Calculated properties

ScGaAl₂N₄ [P3m1], -1% [0001] uniaxial strain
functional: HSE06+BSE
electron–hole binding energy of the lowest direct excitonic state: 0.354 eV
E_X (lowest bright state): 4.007 eV
n_BSE(589 nm): 2.412

La₂NbAsO₈ [I4̄m2], +1% biaxial strain parallel to (100)
functional: G0W0+BSE
remark: doubtful
electron–hole binding energy of the lowest direct excitonic state: 1.037 eV
E_X (lowest bright state): 6.212 eV
n_BSE(589 nm): 1.892

KNa₂CuO₂ [I4/mmm]
functional: HSE06+BSE
electron–hole binding energy of the lowest direct excitonic state: 1.855 eV
E_X (lowest bright state): 2.815 eV

SrCaZrPbO₆ [R3], uniaxially strained by +1.6% along [11̄00], zero transverse strain
functional: G0W0+BSE
electron–hole binding energy of the lowest direct excitonic state: 0.504 eV
n_BSE(589 nm): 2.345

Ba₂ZnO₂ClBr [I4mm]
functional: HSE06+BSE
electron–hole binding energy of the lowest direct excitonic state: 0.613 eV
E_X (lowest bright state): 3.610 eV
n_BSE(589 nm): 2.044

HgB2C8N8 [P-3m1], +3% biaxial strain in the (0001) plane
functional: HSE06+BSE
electron–hole binding energy of the lowest direct excitonic state: 2.182 eV
E_X (lowest bright state): 5.495 eV
n_BSE(589 nm): 1.621

TaAsO₅ [P4/n]
functional: HSE06+BSE
electron–hole binding energy of the lowest direct excitonic state: 1.044 eV
n_BSE(589 nm): 2.044

KHI₂ [C2/c]
functional: HSE06+BSE
electron–hole binding energy of the lowest direct excitonic state: 1.297 eV
E_X (lowest bright state): 3.778 eV
n_BSE(589 nm): 2.098